DFT results

Task: estimate the r2SCAN+U result for Co1 F4 Zn1 in P2<sub>1</sub>/c.
Answer: separation of the two highest valence bands in the VBM spin channel 0.00 eV

Q: What does r2SCAN give for Hf1 Pr2 S5 in Pnma?
A: The average electron effective mass is 0.62 m_e.

Q: What does r2SCAN give for Cr1 Hg1 O4 in Cmcm?
A: The elastic constant C<sub>44</sub> is 6.4 GPa, the elastic constant C<sub>55</sub> is 0.9 GPa and the elastic constant C<sub>66</sub> is 15.0 GPa.

Task: estimate the r2SCAN result for Al1 Ta1 in Cmmm.
Answer: bulk modulus B 167 GPa

Task: estimate the r2SCAN result for CaVMnP2 in I-4m2.
Answer: interband imaginary permittivity ε″ at 0.5 eV 12, interband imaginary permittivity ε″ at 0.75 eV 18, interband imaginary permittivity ε″ at 1 eV 18, interband imaginary permittivity ε″ at 1.25 eV 13, interband imaginary permittivity ε″ at 1.5 eV 14 and interband imaginary permittivity ε″ at 2 eV 12

Task: estimate the r2SCAN result for Cu1 Nb2 Te4 in C2/m.
Answer: plasma energy 2.54 eV, rms Fermi velocity ⟨v_F²⟩^(1/2) 3.49 ×10⁵ m/s, λ × ρ<sub>0</sub> 28.6 ×10⁻¹⁶ Ω m², smallest principal plasma frequency 2.05 eV, maximum plasma frequency 3.20 eV and product of resistivity and electron mean free path along the most favourable axis 19.3 ×10⁻¹⁶ Ω m²

Q: What does r2SCAN+rVV10 shifted to the HSE06 gap give for C11H14ClNO2 in P21?
A: The refractive index at 589 nm for light polarized at 22° to a is 1.64, the refractive index for 589 nm light polarised parallel to the b-axis is 1.72 and the principal index of refraction at λ = 589 nm with vibration direction 42° from c is 1.83.

Task: estimate the r2SCAN result for Ag2 Ge1 S3 Se1 Sr1 in P1.
Answer: average electron effective mass 0.27 m_e

Task: estimate the r2SCAN result for Ca2 Cu1 Ir3 Si4 in P-4m2.
Answer: ρλ along the worst axis 26.6 ×10⁻¹⁶ Ω m²

Task: estimate the r2SCAN result for Cu1 Rb3 Si4 in Pmmn.
Answer: energy separation between the two highest valence bands 0.00 eV

Task: estimate the r2SCAN+rVV10 result for I6 K2 Rb1 Tl3 in C2/m.
Answer: Bader volume averaged over Rb sites 29.6 Å³, Bader volume averaged over K sites 23.1 Å³, Bader volume averaged over Tl sites 34.4 Å³ and Bader volume averaged over I sites 57.2 Å³

Task: estimate the r2SCAN result for Co1 Ga2 In1 in Cmcm.
Answer: principal EFG component V<sub>zz</sub> at the Co site -2.86 ×10²¹ V/m², asymmetry parameter of the electric field gradient at Co 0.11, unsigned quadrupole coupling constant (QCC) of Co 29.1 MHz, Co NQR frequency ν<sub>NQR</sub> (highest line) 6.22 MHz, principal EFG component V<sub>zz</sub> at the In site -19.0 ×10²¹ V/m² and asymmetry parameter of the electric field gradient at In 0.68

Task: estimate the r2SCAN result for Au6 Y1 Zn6 in Immm.
Answer: Fermi-level DOS projected onto Y 4d orbitals (per eV per Y atom) 0.78, Fermi-level DOS projected onto Au 5d orbitals (per eV per Au atom) 0.065 and Fermi-level DOS projected onto Zn 3d orbitals (per eV per Zn atom) 0.007

Q: What does r2SCAN shifted to the HSE06 gap give for B6 Hf1 O18 Sr7 in R-3?
A: The static refractive index n(0) is 1.70, the electronic part of the relative permittivity (ε<sub>el</sub>) is 2.90, the 589 nm refractive index is 1.72, the optical anisotropy Δn in the long-wavelength limit is 0.007, the birefringence at a wavelength of 589 nm is 0.008 and the Abbe coefficient is 60.

Task: estimate the r2SCAN+rVV10 result for TlCuNpSe3 in Cmcm.
Answer: volume per atom 25.7 Å³/atom

Task: estimate the r2SCAN result for UMoB4 in Pbam.
Answer: DOS at E<sub>F</sub> 0.45 per eV per atom

Q: What does r2SCAN give for Al2 Pd1 Pt1 Ti2 in P-6m2?
A: The magnitude of the Ti spin magnetic moment with spin-orbit coupling is 0.44 μB.

Task: estimate the r2SCAN result for Li1 Pb1 Pd1 in P6<sub>3</sub>/mmc.
Answer: average net Bader charge per Li atom 0.87 e, average net Bader charge per Pd atom -0.81 e and average net Bader charge per Pb atom -0.06 e

Q: What does r2SCAN+U give for ScHfWO6 in P42nm?
A: The principal EFG component V<sub>zz</sub> at the Sc site is 3.31 ×10²¹ V/m², the asymmetry parameter of the electric field gradient at Sc is 0.74, the unsigned quadrupole coupling constant (QCC) of Sc is 17.6 MHz, the Sc NQR frequency ν<sub>NQR</sub> (highest line) is 3.55 MHz, the principal EFG component V<sub>zz</sub> at the Hf site is 21.0 ×10²¹ V/m² and the asymmetry parameter of the electric field gradient at Hf is 0.34.

Q: What does r2SCAN give for Ca5Al2 in Ibam?
A: The G-modulus is 19.2 GPa, the elastic modulus is 47.2 GPa, the Poisson ratio is 0.23, the ρ<sub>calc</sub> is 1.89 g/cm³, the modulus of hydrostatic compression is 28.7 GPa and the universal anisotropy index (5G_V/G<sub>R</sub> + K<sub>V</sub>/K<sub>R</sub> − 6) is 0.14.

Task: estimate the r2SCAN+rVV10 result for Ba6 I3 Ir1 S2 in C2/m.
Answer: average net Bader charge per Ba atom 1.28 e, average net Bader charge per Ir atom -2.20 e, average net Bader charge per S atom -1.49 e and average net Bader charge per I atom -0.83 e

Q: What does HSE06 give for C12H11BrN2O2 in P-1?
A: The computed lowest direct bandgap is 3.40 eV and the computed E<sub>g</sub> (with SOC) is 3.40 eV.

Q: What does r2SCAN+rVV10 give for Cl2 Pb2 S1 in P-3m1?
A: The electron density-of-states effective mass is 0.88 m_e, the conduction band effective density of states N<sub>c</sub> at 300 K is 2.1e+19 per cm³, the energy separation to the next conduction band is 1.42 eV, the hole mass is 0.77 m_e, the valence-band density-of-states effective mass is 0.77 m_e and the effective density of states at the valence band edge at 300 K is 1.7e+19 per cm³.

Task: estimate the r2SCAN+U result for La1 O4 Sr1 V1 in Cc.
Answer: number of 2p electrons per oxygen atom in filled states 5.0 and occupied O 2p band centre relative to the VBM -3.93 eV